decomposition of surface-bound RhCl3 to surface-bound RhCl2 and Cl on Rh(111) with 9.9 coadsorbed O atoms per nm², surface cell area 1.01 nm²
functional: rev-vdW-DF2
remark: the layer rearranges into a higher form than its reference, and a lower one may exist; the search may have missed a lower arrangement of the layer
length of the breaking Rh-Cl bond in the transition state: 2.81 angstrom
TS imaginary mode frequency with a frozen slab (absolute value): 70 cm-1
net charge on the adsorbate at the saddle point (Bader partitioning): -0.19 e
ZPE correction to Ea,fwd: -0.03 eV